{"compound": "gas-phase dissociation NiCl2(NHMe2) → NiCl(NHMe2) + Cl", "method": "PBE0-D3(BJ)//ωB97X-D3(BJ)", "remark": "not checked against measurements", "bond dissociation energy (BDE) at 0 K [eV]": 3.49}